DFT results

clean Ge(001)-2x1, reaction Si2H6(g) → Si2H5* + H* (dissociative adsorption; Si2H5 goes to the P atom and H to the Ge atom) at the two atoms of one dimer (bare Ge and bare P), 2.56 nm² surface cell
functional: transition-state theory on HSE06-D3(BJ)//r2SCAN+rVV10
remark: r2SCAN+rVV10 missed its lab check on barriers; its electronic state is in doubt
log10 of the rate of crossing the barrier in s⁻¹ (from the gas at 1 Torr, per free site, 300 °C): 3.4
log10 of the rate of crossing the barrier in s⁻¹ (from the gas at 1 Torr, per free site, 400 °C): 3.1
log10 of the rate of crossing the barrier in s⁻¹ (from the gas at 1 Torr, per free site, 500 °C): 2.9
log10 of the rate constant of crossing the barrier in s⁻¹ (from the adsorbed state, 300 °C): 8.4
log10 of the rate constant of crossing the barrier in s⁻¹ (from the adsorbed state, 400 °C): 8.9
log10 of the rate constant of crossing the barrier in s⁻¹ (from the adsorbed state, 500 °C): 9.3

bare, unpassivated (110) NiAl, F atom (bonded to Al of the surface) of reacted hexafluorobutadiene (split into 2 × F (on Al) and C4F4 (on Al and Ni)), at a coverage of 1.08/nm²
functional: r2SCAN ΔSCF on r2SCAN+rVV10 geometries
remark: not checked against measurements; other products may be lower
core-level F 1s binding-energy shift (relative to F bonded to C in gaseous C4F6, F-C 1.31 Å, after adding the adsorbate-free surface's work function): -6.68 eV
initial-state part of the F 1s shift (relative to F bonded to C in gaseous C4F6, F-C 1.31 Å, after adding the adsorbate-free surface's work function): -3.79 eV
final-state (screening) part of the F 1s shift (relative to F bonded to C in gaseous C4F6, F-C 1.31 Å, after adding the adsorbate-free surface's work function): -2.89 eV

CF₄(ads) on bare monoclinic-phase HfO₂(001), molecular adsorption, coverage 0.95 nm⁻²
functional: r2SCAN+rVV10
remark: the surface is metastable, as it has a lower form
shortest bond from adsorbate F to surface Hf: 2.52 Å
largest change in C-F bond length on adsorption: 0.051 Å

a-In–Ga–Zn–O with cation ratio In:Ga:Zn = 3:1:2, O atom (bonded to 1 In, 1 Ga and 1 Zn; 2.73 Å from the defect) at an O vacancy with one H 2.1 Å away (charge -1; as H on metal; the missing O was bonded to 3 In; the metals nearest to the vacant site are In at 1.8 Å, In at 2.1 Å, In at 2.5 Å, In at 3.7 Å and In at 3.7 Å)
functional: r2SCAN
remark: not checked against measurements; a learned potential made the glass; the structure isn't a minimum in HSE06; it may ionize in a larger cell; metals trap two of the electrons, and in HSE06 such forms are almost never as stable as charge +1; without the cell's charged background, about 0.2 eV higher per unit of positive charge; with the core hole its sign may differ
initial-state O 1s binding-energy shift (relative to its element's mean in the defect-free film): -0.23 eV
initial-state O 1s binding-energy shift (relative to the same atom without the defect): 0.11 eV

a-In–Ga–Zn–O with cation ratio In:Ga:Zn = 5:1:3, In atom (bonded to 5 O; 3.89 Å from the defect) at an O vacancy with one H 2.5 Å away (charge -1; as H on metal; the missing O was bonded to 3 In and 1 Zn; the metals nearest to the vacant site are In at 1.6 Å, In at 1.8 Å, Zn at 2.7 Å, In at 2.7 Å and In at 3.3 Å)
functional: r2SCAN
remark: not checked against measurements; a learned potential made the glass; metals trap two of the electrons, and in HSE06 such forms are almost never as stable as charge +1; without the cell's charged background, about 0.2 eV higher per unit of positive charge; with the core hole its sign may differ
initial-state In 1s binding-energy shift (relative to its element's mean in the defect-free film): 0.34 eV
initial-state In 1s binding-energy shift (relative to the same atom without the defect): -0.07 eV

Si-N bond-breaking reaction in wet etching of silicon nitride (modeled as a Si(NH₂)₃-N(SiH₃)₂ cluster) by aqueous OH⁻ with N(CH₃)₄⁺, microsolvated by 3 additional H2O, c(preassociated etchant) = 1 mol/L, associative path
functional: r2SCAN-D4/SMD//B3LYP-D4
remark: this method missed its lab check; no saddle was found, so a constrained structure stands in for it
Gibbs energy of the second transition state relative to the separated reactants (Si-N breaks, 25 °C): 49.0 kJ/mol

B₂Hf [P6/mmm, No. 191], V_B–C complex
functional: PBEsol on rescaled r2SCAN geometries
remark: not checked against measurements
log10 of the vacancies per host atom needed to trap half of the C (100 °C): -87.5
log10 of the vacancies per host atom needed to trap half of the C (400 °C): -48.6
log10 of the vacancies per host atom needed to trap half of the C (800 °C): -30.6

amorphous Ga-Zn-O with Ga:Zn = 2:1, Ga atom (bonded to 4 O; to 5 O without the defect; 3.47 Å from the defect) at interstitial H (charge +1; as a hydroxyl; nearest metals Zn at 2.4 Å, Zn at 2.5 Å, Ga at 2.6 Å, Zn at 2.7 Å and Ga at 3.0 Å)
functional: HSE06 on r2SCAN geometries
remark: such values missed their lab check; a learned potential made the glass; includes a lasting rearrangement of the glass
quadrupole coupling C_Q of ⁷¹Ga: -8.4 MHz

InGaZnO4 [P2/m], N on O's site next to a vacancy of In, Ga and Zn ordered in rows, charge +1, spin 1/2, on the In site with 6 O at a mean 2.19 Å and the O site with 1 Ga and 3 In at a mean 2.15 Å, about C1 symmetry, nucleus: N with 2 O at 1.37 to 1.38 Å, part of the defect and with the most spin
functional: HSE06
net p spin on the atom (in its PAW sphere): 0.515 electrons

3C-CSi [F-43m, No. 216], Sn_C, charge state +2, 2 unpaired electrons, free-carrier scattering neglected, defect concentration 1 × 10²⁰ cm⁻³, T = 300 K, RTA
functional: HSE06 (partly with r2SCAN force constants) + T-matrix and Boltzmann transport
remark: the same calculation in r2SCAN missed its lab check on dopants that give free carriers; the defect's scattering is probably a little low; leaves out scattering by the defect's spin or reorientation; may not be converged in the phonon mesh; rough, as its electronic state depends on the k-points
phonon frequency (below which 50% of the heat is carried): 1.9 THz
phonon mean free path (below which 50% of the heat is carried): 1800 nm

the aqueous equilibrium [Mg(C4H4O6)(H2O)5] ⇌ [Mg(C4H3O6)(H2O)4]⁻ + H2O + H⁺, ligand, in any protonation state: L-tartrate
functional: ωB97M-V/SMD//B3LYP-D4 with 12 explicit outer waters
remark: this method missed its lab check; the method's mean absolute error on like measurements is 1.6 log units
pKa at 25 °C: 10.1
standard Gibbs energy of reaction at 25 °C: 57.5 kJ/mol

clean InN(10-10) surface, reaction GeH4(g) → GeH3* + H* (dissociative adsorption; GeH3 goes to the N atom and H to the In atom) at two top atoms that face each other across a trough (bare In and bare N), 1.61 nm² surface cell
functional: HSE06-D3(BJ)//r2SCAN+rVV10
remark: not checked against measurements
adsorption energy before reaction (negative if bound): -0.54 eV
reaction energy (from the separated reactants to the product): -1.68 eV

NiSi [Pnma, No. 62], random substitution of nickel by titanium, 24% of Ni sites, equivalent to 12.0 per 100 total lattice sites
functional: r2SCAN on PBEsol geometries
remark: the lattice partly rebuilt itself on relaxing; a cell changed shape, which a film might not allow
density of states at the Fermi level: 0.42 states/(eV atom)

dissociation of adsorbed HCOOH into adsorbed HCOO and H on (CH₃)₃CN-precovered Mo(321) (3.0 (CH₃)₃CN per nm²), surface cell area 1.67 nm²
functional: r2SCAN+rVV10//rev-vdW-DF2
remark: the same calculation in rev-vdW-DF2 missed its lab check on clean surfaces' barriers; the layer has a lower arrangement that the search missed; counts from the reactant's rearranged layer; the search may have missed a lower arrangement of the layer; any barrier to entering the layer is left out
energy of the transition state relative to the gas-phase reactant: -1.24 eV

reaction 3 Mo((CH3)3CN)2(N(CH3)2)2(g) + SiHCl3(g) → Mo3Si(s) + 6 CH3C(CH2)CH3(g) + 6 CH3NCH2(g) + 5 H2(g) + 3 N2(g) + 3 HCl(g)
functional: optB88-vdW//rev-vdW-DF2
remark: this method missed its lab check, putting depositions too far uphill
electronic reaction energy: 13.47 eV
reaction free energy with each gas at 1 bar (200 °C): -2.17 eV
reaction free energy with each gas at 1 bar (300 °C): -4.95 eV
reaction free energy with each gas at 1 bar (400 °C): -7.74 eV

reaction CH₂OH* → CH₂* + OH* on Mo/Si-terminated tetragonal MoSi₂(110)
functional: r2SCAN+rVV10//rev-vdW-DF2
remark: not checked against measurements
reaction energy (each species adsorbed separately): -1.46 eV

acid-mediated (H₃O⁺) hydrolytic scission of the Si–O bond in aqueous SiF₃-OAl(OH)₂(H₂O) (a molecular model of aluminum silicate), 1 M etchant, 3 more waters treated explicitly, associative channel
functional: LC-ωPBE-D3(BJ)/SMD//B3LYP-D4
remark: this method missed its lab check; the metal has fewer neighbors than in many solids, so may react far more easily than its film; the metal may hold too few waters; forms with a further bridge, which can be much lower, were left out
Gibbs energy barrier at 25 °C (largest rise from the reactants or any minimum reached first): 43.6 kJ/mol
log10 of the Eyring rate per bond in s⁻¹ (25 °C, 1 mol/L of etchant): 5.2

CN₄Si₂ [Aea2, No. 41], S_N, Wyckoff 8b site, 1-fold coordinated by C, mean neighbour distance 1.21 Å
functional: DD-RSH-CAM
distance from the S atom to its nearest neighbour, C (charge -2): 1.80 Å
displacement of the S atom from the lattice site (charge -2): 0.38 Å
distance from the S atom to its nearest neighbour, C (charge -3): 1.80 Å
displacement of the S atom from the lattice site (charge -3): 0.38 Å

SiH₂Cl₂ on GaN(10-10) with every top Ga capped by one OH and every top N capped by one H, molecular adsorption, coverage 1.01 nm⁻²
functional: r2SCAN+rVV10
remark: at best metastable, as a reacted form is lower in r2SCAN+rVV10
net Bader charge on the adsorbate: 0.03 e
vacuum level shift on adsorption: 0.62 eV

[TiCl(OH)(H₂O)₄]²⁺(aq) + H⁺(aq) + e⁻ ⇌ [TiCl(H₂O)₅]²⁺(aq)
functional: LC-ωPBE-D3(BJ)/SMD//B3LYP-D4 with no outer waters
remark: the same calculation in ωB97M-V/SMD missed its lab check; the method's mean absolute error on like measurements is 0.44 V
standard reduction potential vs SHE: 0.92 V

cubic O₃Y₂, F_O-V_Y associate, charge -1, spin 1/2, on the Y site with 6 O at a mean 2.28 Å, about C1 symmetry, nucleus: O with 4 Y at 2.26 to 2.32 Å, 2.79 Å from the atom with the most spin
functional: DD-PBE0 on HSE06 geometries
remark: this charge is never the stable one
isotropic ¹⁷O hyperfine coupling a: -6.39 MHz
axial ¹⁷O hyperfine coupling b (A∥ = a + 2b): -6.98 MHz
quadrupole coupling eQVzz/h of ¹⁷O: -1.25 MHz
net spin on the atom (in its Voronoi cell): 0.038 electrons

gas-phase ligand-exchange reaction TaBr₅ + TiCl₄ → TaBr₄Cl + TiBrCl₃
functional: PBE0-D3(BJ)//ωB97X-D3(BJ)
remark: not checked against measurements
reaction enthalpy at 298 K: -2.7 kJ/mol

amorphous-phase Ga₂O₃, O atom (bonded to 3 Ga at 1.85 to 1.95 Å) (the 2nd highest in coupling of 4 such), no defects, quench #7
functional: r2SCAN
remark: such values missed their lab check; a learned potential made the glass
quadrupole coupling C_Q of ¹⁷O: 5.51 MHz
field-gradient asymmetry η: 0.38

CdTe [F-43m], in uniaxial strain normal to (100), lateral lattice held
functional: r2SCAN
remark: past the first instability in r2SCAN
volume change (at 27% tensile strain): 27.0 %
volume change (at 30% tensile strain): 30.0 %
volume change (at 33% tensile strain): 33.0 %
volume change (at 36% tensile strain): 36.0 %
volume change (at 39% tensile strain): 39.0 %
volume change (at 42% tensile strain): 42.0 %

HfC [Fm-3m], Ni migration by the vacancy mechanism, on C's site, paired with a vacancy of C
functional: PBEsol on r2SCAN geometries
remark: not checked against measurements
solute-vacancy binding energy (positive if they attract): 0.18 eV

Ru [P6₃/mmc, No. 194], pure shear stress on the (11-22) plane in the [-1-123] direction
functional: RPBE
remark: past the first instability in r2SCAN
true shear stress (at 10.5% shear strain): 19.0 GPa
true shear stress (at 12.2% shear strain): 20.8 GPa
true shear stress (at 14% shear strain): 21.9 GPa
true shear stress (at 15.1% shear strain): 22.1 GPa
true shear stress (at 16.3% shear strain): 21.9 GPa
true shear stress (at 17.5% shear strain): 21.1 GPa

zinc blende BN, Au_B, Δμ_i = 0 for all elements, relative to the elemental phases
functional: r2SCAN with HSE06 band edges
remark: not converged with the cell's size; not checked against measurements
formation energy with Fermi level in mid gap: 14.86 eV
most stable charge with Fermi level in mid gap: 0.00 e

InAlP₂:Cd (P-4m2, [Cd] = 3.4×10²⁰ cm⁻³, 3.12% of In sites), ordered alloy, neutral dopants in a periodic supercell, undoped r2SCAN lattice parameters, without SOC
functional: TASK on r2SCAN geometries
remark: not checked against measurements
shift of the valence band edge on doping (aligned at the host's cores): 0.076 eV
spectral weight kept by the valence band edge: 88 %
share of the valence band edge on Cd: 3.5 %
shift of the conduction band edge on doping (aligned at the host's cores): 0.030 eV
spectral weight kept by the conduction band edge: 99 %
share of the conduction band edge on Cd: 0.6 %

a-In–Ga–Zn–O with cation ratio In:Ga:Zn = 2:1:3, O atom (bonded to 4 Zn at 1.91 to 2.07 Å), no defects, quench #4
functional: HSE06 on r2SCAN geometries
remark: such values missed their lab check; a learned potential made the glass; the sign means little, as η is near 1
quadrupole coupling C_Q of ¹⁷O: -1.49 MHz

vitreous In₂O₃, reaction In-O + NH3 → In-NH2 + H-O of one molecule with one In-O bond, site picked for a low product: 2.15 Å bond, attacked In coordinated by 6 O, leaving O coordinated by 4 In at 95°, 103°, 124° to the bond
functional: PBE0-D3(BJ) on r2SCAN+rVV10 geometries
remark: a learned potential made the glass
calculated gap of the cell at Γ (before the molecule comes): 2.91 eV
calculated gap of the cell at Γ (with the molecule beside it, before it reacts): 2.72 eV
calculated gap of the cell at Γ (in the product): 2.96 eV

interstitial H in amorphous In-W-Zn oxide (In:W:Zn = 3:1:2)
functional: DD-PBE0 + transition-state theory with r2SCAN prefactors
remark: a learned potential made the glass; the activation energy is too high, to judge by measurements on In-Ga-Zn oxides
standard deviation over samples of the activation energy of the defect's diffusivity (charge +1, 100 to 400 °C): 0.18 eV

CW [P-6m2, No. 187], suspended (0001)-oriented film, 0.71 nm in thickness,, conduction along [1-100] at 300 K, ordered array of 6.8 chlorine adatoms per nm² on the upper face of 5 atomic layers ending in tungsten on both sides
functional: r2SCAN
remark: not checked against measurements; the adsorbed atoms are so close that they probably repel and overlap
ballistic conductance per width: 5.07 G₀/nm
ballistic conductance per cross-sectional area: 0.553 ×10¹⁵ S/m²
ratio to the bulk's ballistic conductance per area: 2.09
ratio to the bulk's conductivity (at the same constant relaxation time): 1.32
ratio to the clean film's ballistic conductance (along the same crystal direction): 1.08